Computed values

r2SCAN+rVV10 predicts that monoclinic (P21/c) Hf0.5Zr0.5O2 with Ta on 3.12% of the cation sites and N on 1.56% of the anion sites (stress-free, one quasi-random Zr16Hf15TaO63N cell) has an average Born effective charge of Ta of 5.97 e, an average Born effective charge of Hf of 5.21 e, an average Born effective charge of Zr of 5.25 e, an average Born effective charge of O of -2.62 e and an average Born effective charge of N of -3.18 e.
r2SCAN+rVV10 gives cation-codoped polar orthorhombic Hf0.5Zr0.5O2 containing Ba (6.25% of cation sites) and Ta (12.5% of cation sites) (fully relaxed, single Hf13Zr13Ta4Ba2O64 SQS) an average Born effective charge of Ta of 6.22 e, an average Born effective charge of Hf of 5.30 e, an average Born effective charge of Zr of 5.35 e, an average Born effective charge of Ba of 2.88 e and an average Born effective charge of O of -2.64 e.
r2SCAN+rVV10 gives monoclinic (P21/c) HfO2 with Ta on 6.25% of cation sites and N on 3.12% of anion sites (fully relaxed, single Hf30Ta2O62N2 SQS) an average Born effective charge of Ta of 5.95 e, an average Born effective charge of Hf of 5.17 e, an average Born effective charge of O of -2.59 e and an average Born effective charge of N of -3.17 e.
r2SCAN+rVV10 predicts that HfO2 (polar orthorhombic, No. 29) doped with Ta on 3.12% of cation sites and N on 1.56% of anion sites (fully relaxed, single Hf31TaO63N SQS) has an average Born effective charge of Ta of 6.06 e, an average Born effective charge of Hf of 5.22 e, an average Born effective charge of O of -2.61 e and an average Born effective charge of N of -3.20 e.
r2SCAN+rVV10 gives cation-codoped polar orthorhombic ZrO2 containing Ca (3.12% of cation sites) and Ta (6.25% of cation sites) (fully relaxed, single Zr29Ta2CaO64 SQS) an average Born effective charge of Ta of 6.30 e, an average Born effective charge of Zr of 5.38 e, an average Born effective charge of Ca of 2.58 e and an average Born effective charge of O of -2.67 e.
r2SCAN+rVV10 predicts that monoclinic (P21/c) ZrO2 with Ta on 12.5% of cation sites and N on 6.25% of anion sites (fully relaxed, single Zr28Ta4O60N4 SQS) has an average Born effective charge of Ta of 6.14 e, an average Born effective charge of Zr of 5.34 e, an average Born effective charge of O of -2.69 e and an average Born effective charge of N of -3.24 e.